Calculated properties

With r2SCAN meta-GGA, we obtain for an In atom (bonded to 4 O; 3.74 Å from the defect) at an O vacancy (charge 0; the missing O was bonded to 3 In and 1 Zn; nearest metals Zn at 1.6 Å, In at 2.0 Å, In at 2.0 Å, In at 2.9 Å and In at 3.1 Å) in a-In-Zn-O (cation ratio In:Zn = 1:1) (remark: not checked against measurements; a learned potential made the glass; with the core hole its sign may differ) a ΔE_B(In 1s, initial state) with respect to the pristine-film In average of -0.07 eV and an initial-state indium 1s core-electron binding energy minus that of the same atom without the defect of -0.07 eV.
Calculations on a Ga atom (neighbours O at 1.80, 1.81 and 1.82 Å; H at 1.66 Å; nearest metal Ga at 3.06 Å; 1.66 Å from the defect) at an O vacancy holding one H (charge +1; as H on metal; the missing O was bonded to 3 Ga and 1 Zn; nearest metals Ga at 1.7 Å, Ga at 2.1 Å, Ga at 2.3 Å, Zn at 2.8 Å and Ga at 3.5 Å) in amorphous Ga-Zn oxide (Ga:Zn = 5:1) with r2SCAN meta-GGA (remark: such values missed their lab check; a learned potential made the glass) yield a ⁷¹Ga QCC (C_Q) of 14.7 MHz and a η (EFG) of 0.57.
Calculations on the reaction CH2CH2C(O)CHCCCH* → CH2CH2CO* + CHCCCH* on Ir(100) with harmonic transition-state theory on optB88-vdW//rev-vdW-DF2 (remark: the same calculation in rev-vdW-DF2 missed its lab check on barriers; close to its periodic image, so may depend on the cell's size; the barrier may be too low, as DFT didn't follow the whole path) yield a log10 of the rate constant of the forward reaction in s⁻¹ at 200 °C of 5.3, a log10 of the rate constant of the forward reaction in s⁻¹ at 300 °C of 6.6, a log10 of the rate constant of the forward reaction in s⁻¹ at 400 °C of 7.6 and a log10(k_rev/s⁻¹) at 300 °C, per site at unit coverages of 1.6.
Calculations on the reaction Rh(Me-amd)(CO)2* → Rh(CO)2* + Me-amd* on Rh(111) precovered with 7.6 CO per nm² (1.57 nm² cell, Me-amd: N,N'-dimethylacetamidinate) with harmonic transition-state theory on RPBE//rev-vdW-DF2 (remark: any barrier to entering the layer is left out; may be too fast, as any rise to the separated fragments isn't counted) yield a decadic logarithm of the reactive sticking coefficient at 300 °C in the absence of blocking by the layer of -22.9.
With PBE0-D3(BJ) on r²SCAN+rVV10 geometries, we obtain for the reaction Ti-O + HBr → Ti-Br + H-O of one molecule with one Ti-O bond in non-crystalline TiO₂ (scission of a representative 1.74 Å bond, with 6 O around the attacked titanium and 2 Ti subtending 165° at the leaving oxygen) (remark: the same calculation in r2SCAN+rVV10 missed its lab check on reaction energies; a learned potential made the glass; other bonds change too; the search is unsure in glasses with a metal; the molecule splits at another bond first; the attacked bond doesn't fully break) an energy of the product minus that of the free molecule plus the empty glass of 1.44 eV.
With HSE06 ΔSCF on r²SCAN geometries, we obtain for Ga on Si's site next to interstitial K in alpha-quartz SiO2 [P3221] (charge 0, atom: Ga with 4 O at 1.77 to 1.85 Å, part of the defect) (remark: such values missed their lab check, which had only other elements) a ΔE_B(Ga 2p) relative to Ga_Si (q = -1) of 1.26 eV.
With LAK on r²SCAN geometries, we obtain for an O atom (bonded to 2 Ga and 2 Zn; to 1 In, 2 Ga and 1 Zn without the defect; 3.40 Å from the defect) at an O vacancy (charge 0; the missing O was bonded to 2 In, 1 Ga and 1 Zn; nearest metals In at 1.9 Å, Ga at 2.2 Å, Zn at 2.4 Å, In at 2.8 Å and Ga at 3.5 Å) in amorphous indium gallium zinc oxide with an atomic ratio of In:Ga:Zn = 2:3:1 (remark: such values missed their lab check; a learned potential made the glass) a ¹⁷O quadrupole coupling constant (C_Q) of 3.71 MHz.
Calculations on the etch step *Zn + *SH + HCl(g) → *Zn-Cl + H2S(g) (HCl turning SH into H2S; once the site has reacted with 1 HCl) on bare ZnS(110) of the F4̄3m zinc-blende polymorph (simulation cell with a 1.22 nm² cross-section parallel to the surface) with rev-vdW-DF2//r²SCAN+rVV10 (remark: not checked against measurements) yield an adsorption energy E_ads prior to reaction, with negative values for exothermic adsorption of -0.59 eV and a net reaction energy including product desorption, relative to the separated reactants of 0.30 eV.